{"compound": "orthorhombic titanium monosilicide", "space_group": "Cmmm, orthorhombic", "system": "+1.6% biaxial strain in the (010) plane", "experimental value": "unstrained TiSi (orthorhombic, Pnma): density = 4.34 g/cm³ (printed as specific gravity)", "method": "DFT (PBEsol)", "lattice constant a [Å]": 3.689, "lattice constant b [Å]": 4.008, "lattice constant c [Å]": 3.846, "density [g/cm³]": 4.436, "mean distance to the nearest neighbour [Å]": 2.665, "shortest distance from Si to its first shell of neighbours [Å]": 2.665}
{"compound": "orthorhombic Hf3WO8", "space_group": "Pmmm, orthorhombic", "system": "+1% biaxial strain in the (001) plane", "method": "DFT (PBEsol)", "lattice constant a [Å]": 3.574, "lattice constant b [Å]": 5.009, "lattice constant c [Å]": 7.020, "density [g/cm³]": 11.20, "mean distance to the nearest neighbour [Å]": 2.152, "shortest distance from O to its first shell of neighbours [Å]": 2.141}
{"compound": "monoclinic Ti8CN3", "space_group": "P2/m, monoclinic", "method": "r2SCAN meta-GGA", "lattice constant a [Å]": 4.967, "lattice constant b [Å]": 3.055, "lattice constant c [Å]": 9.907, "density [g/cm³]": 4.827, "mean distance to the nearest neighbour [Å]": 2.079, "β of the conventional cell [°]": 90.02}
{"compound": "rhombohedral dibismuth triselenide", "system": "-0.8% biaxial strain in the (0001) plane", "experimental value": "unstrained Bi2Se3 (R-3m): density = 7.51 g/cm³ (298 K); unstrained Bi2Se3 (tetradymite, R-3m): a = 4.14, c = 28.7 Å (298 K)", "method": "PBE+D3(BJ)", "lattice constant a [Å]": 4.112, "lattice constant c [Å]": 28.66, "density [g/cm³]": 7.773, "mean distance to the nearest neighbour [Å]": 2.899, "shortest distance from Se to its first shell of neighbours [Å]": 2.858, "longest distance from Se to its first shell of neighbours [Å]": 3.063}
{"compound": "tetragonal MgPb2O3", "space_group": "P4mm, tetragonal", "method": "rev-vdW-DF2", "lattice constant a [Å]": 4.008, "lattice constant c [Å]": 13.67, "density [g/cm³]": 7.361, "mean distance to the nearest neighbour [Å]": 2.183}
{"compound": "rhombohedral Ca7NiPt2O12", "space_group": "R32, rhombohedral", "method": "PBE+U", "lattice constant a [Å]": 9.343, "lattice constant c [Å]": 11.16}
{"compound": "ZnO", "space_group": "F-43m", "system": "-2% biaxial strain in the (111) plane", "experimental value": "unstrained ZnO (wurtzite, P63mc): density = 5.67 g/cm³ (300 K); unstrained ZnO (zinc-blende, F-43m): a = 4.47 Å", "method": "DFT (PBE)", "lattice constant a [Å]": 4.583, "density [g/cm³]": 5.619, "mean distance to the nearest neighbour [Å]": 1.985, "shortest distance from O to its first shell of neighbours [Å]": 1.985, "longest distance from O to its first shell of neighbours [Å]": 1.987, "strain normal to the (111) plane [%]": 1.656}
{"compound": "tetragonal CdFeTe2", "space_group": "P-4m2, tetragonal", "system": "+3% biaxial strain in the (001) plane", "method": "DFT (PBE)", "lattice constant a [Å]": 4.599, "lattice constant c [Å]": 6.044, "density [g/cm³]": 5.501, "mean distance to the nearest neighbour [Å]": 2.698, "shortest distance from Te to its first shell of neighbours [Å]": 2.639, "longest distance from Te to its first shell of neighbours [Å]": 2.875}
{"compound": "WVS4", "space_group": "P-3m1", "system": "-1% biaxial strain in the (0001) plane", "method": "PBE+D3(BJ)", "lattice constant a [Å]": 3.115, "lattice constant c [Å]": 23.77, "density [g/cm³]": 6.035, "mean distance to the nearest neighbour [Å]": 2.366, "shortest distance from S to its first shell of neighbours [Å]": 2.332, "longest distance from S to its first shell of neighbours [Å]": 2.399}
{"compound": "NbWS2Se2", "system": "2D slab", "method": "DFT (PBE)", "lattice constant a [Å]": 3.329, "lattice constant b [Å]": 6.015, "mean distance to the nearest neighbour [Å]": 2.488, "height between the outermost atoms [Å]": 3.519, "shortest distance from S to its first shell of neighbours [Å]": 2.399, "longest distance from S to its first shell of neighbours [Å]": 2.534}
{"compound": "K2Br3", "space_group": "R-3c", "system": "at 6 GPa", "method": "DFT (PBEsol)", "lattice constant a [Å]": 8.216, "lattice constant c [Å]": 13.55, "density [g/cm³]": 3.997, "mean distance to the nearest neighbour [Å]": 2.954, "shortest distance from Br to its first shell of neighbours [Å]": 2.992, "longest distance from Br to its first shell of neighbours [Å]": 3.013}
{"compound": "WTeO6", "space_group": "P4mm", "method": "DFT (PBEsol)", "lattice constant a [Å]": 5.329, "lattice constant c [Å]": 3.815, "density [g/cm³]": 6.244, "mean distance to the nearest neighbour [Å]": 1.859}
{"compound": "hexagonal TaGeC2", "space_group": "P63mc, hexagonal", "method": "DFT-LDA", "lattice constant a [Å]": 3.251, "lattice constant c [Å]": 11.22, "density [g/cm³]": 8.978, "mean distance to the nearest neighbour [Å]": 2.007}
{"compound": "cubic CsKTeCl6", "space_group": "F-43m, cubic", "system": "+1.5% biaxial strain in the (111) plane", "method": "DFT (PBE)", "lattice constant a [Å]": 10.63, "density [g/cm³]": 2.834, "mean distance to the nearest neighbour [Å]": 2.815, "shortest distance from Cs to its first shell of neighbours [Å]": 3.724, "longest distance from Cs to its first shell of neighbours [Å]": 3.791, "strain normal to the (111) plane [%]": -1.062}
{"compound": "Sc3Ga2N5", "space_group": "I4/mmm", "system": "+2.4% biaxial strain in the (001) plane", "method": "DFT (PBE)", "lattice constant a [Å]": 3.216, "lattice constant c [Å]": 21.73, "density [g/cm³]": 5.087, "mean distance to the nearest neighbour [Å]": 2.140, "shortest distance from Sc to its first shell of neighbours [Å]": 2.133, "longest distance from Sc to its first shell of neighbours [Å]": 2.274}
{"compound": "monoclinic Sn3GeSi2N8", "space_group": "Pm, monoclinic", "system": "-1.5% biaxial strain in the (001) plane", "method": "DFT (PBE)", "lattice constant a [Å]": 8.208, "lattice constant b [Å]": 3.159, "lattice constant c [Å]": 8.410, "density [g/cm³]": 5.151, "mean distance to the nearest neighbour [Å]": 1.848, "shortest distance from Sn to its first shell of neighbours [Å]": 1.981}
{"compound": "orthorhombic Ti2SeS", "space_group": "Imm2, orthorhombic", "system": "-0.75% biaxial strain in the (100) plane", "method": "DFT (PBE)", "lattice constant a [Å]": 3.365, "lattice constant b [Å]": 6.576, "lattice constant c [Å]": 5.753, "density [g/cm³]": 5.393, "mean distance to the nearest neighbour [Å]": 2.520, "shortest distance from Ti to its first shell of neighbours [Å]": 2.518}
{"compound": "GeSb2Te4", "system": "sheet", "method": "DFT (PBE)", "lattice constant a [Å]": 4.258, "mean distance to the nearest neighbour [Å]": 2.983, "height between the outermost atoms [Å]": 11.13, "shortest distance from Te to its first shell of neighbours [Å]": 2.833, "longest distance from Te to its first shell of neighbours [Å]": 3.303}
{"compound": "cubic MnFe2Si", "space_group": "Fm-3m, cubic", "system": "+1% uniaxial strain along [111]", "experimental value": "unstrained MnFe2Si (L2_1, Fm-3m): a = 5.671 Å", "method": "DFT (PBEsol)", "lattice constant a [Å]": 5.531, "density [g/cm³]": 7.643, "mean distance to the nearest neighbour [Å]": 2.388, "shortest distance from Si to its first shell of neighbours [Å]": 2.388, "longest distance from Si to its first shell of neighbours [Å]": 2.418, "mean transverse strain [%]": -0.205}
{"compound": "trigonal yttrium orthoscandate", "space_group": "P3m1, trigonal", "experimental value": "YScO3 (perovskite, Pnma): density = 4.931 g/cm³ (from unit-cell volume)", "method": "r2SCAN meta-GGA", "lattice constant a [Å]": 3.530, "lattice constant c [Å]": 5.727, "density [g/cm³]": 4.886, "mean distance to the nearest neighbour [Å]": 2.167}
{"compound": "hexagonal Y3Fe8Ga3Sn", "space_group": "P63mc, hexagonal", "method": "DFT (PBE)", "lattice constant a [Å]": 8.745, "lattice constant c [Å]": 7.321}
{"compound": "monoclinic Ge4SSe3", "space_group": "Pm, monoclinic", "system": "at 4 GPa", "method": "rev-vdW-DF2", "lattice constant a [Å]": 4.147, "lattice constant b [Å]": 3.799, "lattice constant c [Å]": 10.50, "density [g/cm³]": 5.616, "mean distance to the nearest neighbour [Å]": 2.524, "shortest distance from Ge to its first shell of neighbours [Å]": 2.418}
{"compound": "orthorhombic HfGe2SiO8", "space_group": "Cmmm, orthorhombic", "system": "+2.4% uniaxial strain along [010]", "method": "DFT (PBEsol)", "lattice constant a [Å]": 6.239, "lattice constant b [Å]": 6.547, "lattice constant c [Å]": 5.845, "density [g/cm³]": 6.674, "mean distance to the nearest neighbour [Å]": 1.867, "shortest distance from Hf to its first shell of neighbours [Å]": 2.030}
{"compound": "Ge9Si", "space_group": "R3m", "method": "DFT (PBEsol)", "lattice constant a [Å]": 3.995, "lattice constant c [Å]": 48.85, "density [g/cm³]": 5.031, "mean distance to the nearest neighbour [Å]": 2.437}
{"compound": "tetragonal Mn2Pb5BiO10", "space_group": "I4/mmm, tetragonal", "method": "PBE+U", "lattice constant a [Å]": 5.486, "lattice constant c [Å]": 18.02}
{"compound": "monoclinic Sn2GeSi5", "space_group": "Cm, monoclinic", "system": "+2% uniaxial strain along [100]", "method": "DFT (PBEsol)", "lattice constant a [Å]": 15.33, "lattice constant b [Å]": 4.030, "lattice constant c [Å]": 6.978, "density [g/cm³]": 3.932, "mean distance to the nearest neighbour [Å]": 2.443, "shortest distance from Si to its first shell of neighbours [Å]": 2.389}
{"compound": "TiSnSe2Te2", "system": "2D slab", "method": "r2SCAN meta-GGA", "lattice constant a [Å]": 3.766, "lattice constant b [Å]": 6.872, "mean distance to the nearest neighbour [Å]": 2.671, "height between the outermost atoms [Å]": 3.412}
{"compound": "Ta2O5", "space_group": "Pmmn", "system": "+2% biaxial strain in the (100) plane", "experimental value": "unstrained Ta2O5 (phase not stated): density = 8.2 g/cm³ (given as specific gravity)", "method": "DFT (PBE)", "lattice constant a [Å]": 3.812, "lattice constant b [Å]": 13.39, "lattice constant c [Å]": 3.983, "density [g/cm³]": 7.218, "mean distance to the nearest neighbour [Å]": 1.905, "shortest distance from O to its first shell of neighbours [Å]": 1.853}
{"compound": "HfO2", "space_group": "P42/nmc", "experimental value": "HfO2 (phase not stated): density = 10 g/cm³", "method": "DFT (PBE)", "lattice constant a [Å]": 3.589, "lattice constant c [Å]": 5.228, "density [g/cm³]": 10.38, "mean distance to the nearest neighbour [Å]": 2.064, "shortest distance from O to its first shell of neighbours [Å]": 2.064, "longest distance from O to its first shell of neighbours [Å]": 2.064}
{"compound": "orthorhombic ZrTiSi2", "space_group": "Pmm2, orthorhombic", "system": "at 10 GPa", "method": "DFT (PBE)", "lattice constant a [Å]": 3.716, "lattice constant b [Å]": 3.833, "lattice constant c [Å]": 4.272, "density [g/cm³]": 5.329, "mean distance to the nearest neighbour [Å]": 2.669, "shortest distance from Ti to its first shell of neighbours [Å]": 2.669}
{"compound": "orthorhombic MgZnO2", "space_group": "Pmma, orthorhombic", "system": "+1% biaxial strain in the (100) plane", "method": "PBE+D3(BJ)", "lattice constant a [Å]": 4.278, "lattice constant b [Å]": 3.525, "lattice constant c [Å]": 6.066, "density [g/cm³]": 4.418, "mean distance to the nearest neighbour [Å]": 2.021, "shortest distance from O to its first shell of neighbours [Å]": 2.013}
{"compound": "hexagonal Cu2SeTe", "space_group": "P-6m2, hexagonal", "method": "DFT (PBEsol)", "lattice constant a [Å]": 3.998, "lattice constant c [Å]": 5.226, "density [g/cm³]": 7.659, "mean distance to the nearest neighbour [Å]": 2.588, "shortest distance from Te to its first shell of neighbours [Å]": 2.675, "longest distance from Te to its first shell of neighbours [Å]": 2.675}